Computed values

Within HSE06 on r²SCAN geometries, an In atom (neighbours O at 1.99, 2.02, 2.15 and 2.24 Å; nearest metal Ga at 2.90 Å; 2.22 Å from the defect) at an O vacancy (charge +2; the missing O was bonded to 2 In and 1 Ga; nearest metals In at 2.2 Å, Ga at 2.3 Å, Zn at 2.8 Å and In at 3.3 Å) in low-density a-InGaZnO$_4$ (ρ = 4.75 g/cm³) (remark: such values missed their lab check, which had only other elements; a learned potential made the glass; includes a lasting rearrangement of the glass) is found to have a ¹¹⁵In NQCC (C_Q) of 646 MHz and an EFG tensor asymmetry of 0.84. Within LAK on r²SCAN geometries, an In atom (bonded to 5 O; 3.27 Å from the defect) at interstitial H (charge -1; as H on metal; nearest metals Zn at 1.5 Å, In at 2.0 Å, In at 3.3 Å, Zn at 3.6 Å and In at 3.7 Å) in amorphous indium gallium zinc oxide with an atomic ratio of In:Ga:Zn = 1:1:2 (remark: such values missed their lab check, which had only other elements; a learned potential made the glass; usually not the lowest form at this charge; includes a lasting rearrangement of the glass; the sign means little, as η is near 1) is found to have a ¹¹⁵In NQCC (C_Q) of 123 MHz. Within HSE06 on r²SCAN geometries, an In atom (bonded to 5 O; 3.92 Å from the defect) at an O vacancy holding two H (charge 0; as two H on metals; the missing O was bonded to 3 In; nearest metals In at 1.9 Å, In at 2.2 Å, In at 2.3 Å, Zn at 2.9 Å and Zn at 3.2 Å) in amorphous In-Ga-Zn oxide (In:Ga:Zn = 4:2:3) (remark: such values missed their lab check, which had only other elements; a learned potential made the glass) is found to have a ¹¹⁵In NQCC (C_Q) of -199 MHz. An In atom (bonded to 4 O; 3.20 Å from the defect) at interstitial H (charge +1; as a hydroxyl; nearest metals Zn at 2.5 Å, In at 2.7 Å, In at 2.8 Å, In at 3.2 Å and In at 3.2 Å) in amorphous indium gallium zinc oxide with an atomic ratio of In:Ga:Zn = 2:1:1 was studied in LAK on r²SCAN geometries (remark: such values missed their lab check, which had only other elements; a learned potential made the glass; the sign means little, as η is near 1), where its ¹¹⁵In NQCC (C_Q) equals 226 MHz.